{"formula": "RbCl2F", "sg": "P4/mmm, No. 123", "case": "neutral V_F center, calculated in a cell of 32 atoms", "xc": "DFT (LDA)", "cell spin magnetic moment [μ_B]": 1, "max. atomic spin moment ms [μ_B]": 0.513}
{"formula": "Ba2RuInO6", "sg": "Fm-3m", "case": "P substituting for O, 1 in 18", "xc": "r2SCAN+D3(BJ)", "remark": "not the ground state", "cell spin magnetic moment [μ_B]": 8, "max. atomic spin moment ms [μ_B]": 1.734}
{"formula": "Np4SO3", "sg": "Pm-3m, No. 221", "case": "Ta_Np center (next to 4 O and 2 S), Ta doping level: 25%", "xc": "hybrid DFT (HSE06)", "cell spin magnetic moment [μ_B]": 11.69, "max. atomic spin moment ms [μ_B]": 3.310}
{"formula": "pyrite-type PbO2", "case": "Zn_Pb center, 1 of 8 replaced", "xc": "DFT (r2SCAN)", "cell spin magnetic moment [μ_B]": 2.031, "max. atomic spin moment ms [μ_B]": 0.266}
{"formula": "ordered ZrSnS1.5Se2.5", "sg": "P3m1, No. 156", "case": "As_Se center (site 2 of 5), 1 of 20 replaced", "xc": "rVV10", "remark": "doubtful: the moment doesn't fit the electron count, so bands are partly filled on this k-mesh", "cell spin magnetic moment [μ_B]": 0.555, "max. atomic spin moment ms [μ_B]": 0.108}
{"formula": "GaMg2PN4", "sg": "Pmn21, No. 31", "case": "Hg_Ga center, 1 of 4 replaced", "xc": "DFT (r2SCAN)", "cell spin magnetic moment [μ_B]": 1, "max. atomic spin moment ms [μ_B]": 0.313}
{"formula": "β-Sr2SiO4", "sg": "P21/c, No. 14", "case": "Ag_Sr center (8-fold site), 1 of 8 replaced", "xc": "SCAN+rVV10", "cell spin magnetic moment [μ_B]": 0.999, "max. atomic spin moment ms [μ_B]": 0.444}
{"formula": "CsFeI4", "sg": "P1", "xc": "r2SCANh", "cell spin magnetic moment [μ_B]": 20, "max. atomic spin moment ms [μ_B]": 3.845}
{"formula": "NbCu3S3Se", "sg": "R3m, No. 160", "case": "Co_Cu center, 1 of 12 replaced", "xc": "WC", "cell spin magnetic moment [μ_B]": 2, "max. atomic spin moment ms [μ_B]": 1.691}
{"formula": "Ti6Na2O13", "sg": "C2/m, No. 12", "case": "Pb_Na center, 1 of 4 replaced", "xc": "SOGGA11", "remark": "doubtful", "cell spin magnetic moment [μ_B]": 0.328, "max. atomic spin moment ms [μ_B]": 0.053}
{"formula": "MgLi2Si", "sg": "F-43m, No. 216", "case": "neutral V_Mg center, calculated in a cell of 64 atoms", "xc": "r2SCAN0", "remark": "doubtful", "cell spin magnetic moment [μ_B]": 4}
{"formula": "ordered Ba0.5Sr0.5Ga2O4", "sg": "Imm2, No. 44", "case": "Pb_Ga center, 1 of 8 replaced", "xc": "DFT (LDA)", "cell spin magnetic moment [μ_B]": 0.987, "max. atomic spin moment ms [μ_B]": 0.185}
{"formula": "MnPbMg2O6", "sg": "R3, No. 146", "case": "neutral V_O center (site 2 of 2), calculated in a cell of 40 atoms", "xc": "r2SCAN+rVV10", "cell spin magnetic moment [μ_B]": 12, "max. atomic spin moment ms [μ_B]": 2.638}
{"formula": "SiGe", "sg": "Cm", "case": "Mn substituting for Si (next to 3 Ge and 1 Si), 1 in 18", "xc": "hybrid DFT (HSE06)", "remark": "doubtful: the k-mesh, or the interpolation on it, may be too coarse", "cell spin magnetic moment [μ_B]": 1, "max. atomic spin moment ms [μ_B]": 3.709}
{"formula": "Al2NiO4", "sg": "I41/amd, No. 141", "case": "Be_Ni center, 1 of 4 replaced", "xc": "hybrid DFT (HSE06)", "cell spin magnetic moment [μ_B]": 6, "max. atomic spin moment ms [μ_B]": 1.755}
{"formula": "Al4GaB3N8", "sg": "Cm, No. 8", "case": "neutral V_N center (site 5 of 8), calculated in a cell of 48 atoms", "xc": "DFT (r2SCAN)", "cell spin magnetic moment [μ_B]": 1, "max. atomic spin moment ms [μ_B]": 0.059}
{"formula": "NpAs2", "sg": "P4/nmm", "case": "neutral Np vacancy, 24-atom cell", "xc": "MVS", "remark": "doubtful", "cell spin magnetic moment [μ_B]": 19.21}
{"formula": "ordered Ba0.25Ca0.75Se", "sg": "P63/mmc, No. 194", "case": "neutral Ca_i center, calculated in a cell of 48 atoms", "xc": "DFT-PBEsol", "remark": "doubtful", "cell spin magnetic moment [μ_B]": 0.445, "max. atomic spin moment ms [μ_B]": 0.030}
{"formula": "ordered Cd0.5Zn0.5O", "sg": "R3m, No. 160", "case": "N_O center (next to 3 Cd and 1 Zn), 1 of 16 replaced", "xc": "DFT (r2SCAN)", "cell spin magnetic moment [μ_B]": 1.031, "max. atomic spin moment ms [μ_B]": 0.588}
{"formula": "InO", "sg": "I4/mmm", "case": "Pb substituting for In, 5.56% Pb", "xc": "DFT-PBEsol", "remark": "doubtful", "cell spin magnetic moment [μ_B]": 0.257, "max. atomic spin moment ms [μ_B]": 0.023}
{"formula": "MnRaTeO6", "sg": "P312, No. 149", "case": "neutral Mn_i center, calculated in a cell of 27 atoms", "xc": "DFT-PBEsol", "cell spin magnetic moment [μ_B]": 15.93, "max. atomic spin moment ms [μ_B]": 4.095}
{"formula": "scheelite-type LuVO4", "sg": "I41/a", "case": "Ge substituting for O, 1 in 16", "xc": "WC", "cell spin magnetic moment [μ_B]": 2}
{"formula": "Al3CrZn2O8", "sg": "R-3m, No. 166", "case": "neutral V_Al center, calculated in a cell of 28 atoms", "xc": "PBEsol+SOC", "cell spin magnetic moment [μ_B]": 2.999, "max. atomic spin moment ms [μ_B]": 1.645, "largest orbital moment magnitude on any atom [μ_B]": 0.039}
{"formula": "CsMgH3", "sg": "R-3m", "case": "O substituting for H (site 1 of 2), 3.7% O", "xc": "revTPSS", "cell spin magnetic moment [μ_B]": 0.997, "max. atomic spin moment ms [μ_B]": 0.328}